First-principles data

Q: What does r2SCAN give for monoclinic MgPd3Pt2 (P21/m)?
A: The mean Bader charge (Mg) is 1.62 e, the mean Bader charge (Pd) is -0.20 e and the mean Bader charge (Pt) is -0.51 e.

Task: estimate the r²SCAN+rVV10 result for triclinic C11H14Cl2F4N2OOs (P-1).
Answer: mean Bader charge (N) -1.34 e, mean Bader charge (H) 0.22 e, mean Bader charge (Os) 2.08 e, mean Bader charge (C) 0.23 e, mean Bader charge (O) -1.24 e and mean Bader charge (Cl) -0.56 e

Task: estimate the r2SCAN result for Au7Ga3Sn (C2/m).
Answer: mean Bader charge (Au) -0.41 e, mean Bader charge (Ga) 0.72 e and mean Bader charge (Sn) 0.73 e

Task: estimate the r2SCAN result for orthorhombic SrCaTi2O6 (Cmcm).
Answer: mean Bader charge (Sr) 1.61 e, mean Bader charge (Ca) 1.62 e, mean Bader charge (Ti) 2.34 e and mean Bader charge (O) -1.32 e

Q: What does r2SCAN give for orthorhombic Zr2IrZn (Amm2)?
A: The mean Bader charge (Zr) is 1.55 e, the mean Bader charge (Ir) is -2.07 e and the mean Bader charge (Zn) is -1.03 e.

Q: What does r2SCAN give for Ca2Pt3Sb (R-3m)?
A: The mean Bader charge (Ca) is 1.40 e, the mean Bader charge (Pt) is -0.99 e and the mean Bader charge (Sb) is 0.17 e.

Task: estimate the r2SCAN result for tetragonal AuZnIn4 (P4/mmm).
Answer: mean Bader charge (Au) -1.08 e, mean Bader charge (Zn) -0.30 e and mean Bader charge (In) 0.34 e

Q: What does r²SCAN+U give for triclinic CuFe2Ti3(PO4)6 (P1)?
A: The mean Bader charge (Cu) is 1.39 e, the mean Bader charge (Fe) is 1.58 e, the mean Bader charge (Ti) is 2.48 e, the mean Bader charge (P) is 3.90 e and the mean Bader charge (O) is -1.48 e.

Q: What does r2SCAN give for tetragonal Y2NiRh (P4/mmm)?
A: The mean Bader charge (Y) is 1.56 e, the mean Bader charge (Ni) is -1.34 e and the mean Bader charge (Rh) is -1.78 e.

Task: estimate the r2SCAN result for cubic CeMgZn2 (Fm-3m).
Answer: mean Bader charge (Ce) 1.14 e, mean Bader charge (Mg) 1.45 e and mean Bader charge (Zn) -1.30 e

Q: What does r²SCAN+rVV10 give for orthorhombic SrSn4Se5 (Immm)?
A: The mean Bader charge (Sr) is 1.48 e, the mean Bader charge (Sn) is 0.92 e and the mean Bader charge (Se) is -1.03 e.

Q: What does r²SCAN+rVV10 give for triclinic C6H15BaO13P3 (P-1)?
A: The mean Bader charge (Ba) is 1.73 e, the mean Bader charge (H) is 0.53 e, the mean Bader charge (C) is -0.35 e, the mean Bader charge (P) is 3.68 e and the mean Bader charge (O) is -1.43 e.

Task: estimate the r2SCAN result for cubic La7Y (Fm-3m).
Answer: mean Bader charge (La) -0.01 e and mean Bader charge (Y) 0.08 e

Q: What does r2SCAN give for Sr2RhSi (Amm2)?
A: The mean Bader charge (Sr) is 1.29 e, the mean Bader charge (Rh) is -1.88 e and the mean Bader charge (Si) is -0.70 e.

Q: What does r2SCAN give for orthorhombic CaPtAuAl5 (Imm2)?
A: The mean Bader charge (Ca) is 1.43 e, the mean Bader charge (Pt) is -4.31 e, the mean Bader charge (Au) is -3.59 e and the mean Bader charge (Al) is 1.29 e.

Task: estimate the r²SCAN+rVV10 result for RbKAuAs (Ama2).
Answer: mean Bader charge (Rb) 0.73 e, mean Bader charge (K) 0.76 e, mean Bader charge (Au) -0.55 e and mean Bader charge (As) -0.94 e